Calculated properties

With r²SCAN, we obtain for Be₃Ni (110) (Fm3̄m) (remark: on (110), nearest to Be and Ni) a DFT-r2SCAN transition-state energy for bond cleavage in H₂S of -0.18 eV.